DFT results

Pb2ZrHfO6 (R3m, no. 160), uniaxial [0001] strain of +1.6% by r²SCAN -> m_h* (harmonic average over directions) 0.906 m_e, total energy per atom referenced to zero strain 1.707 meV/atom, uniaxial stress (tension positive) 2.592 GPa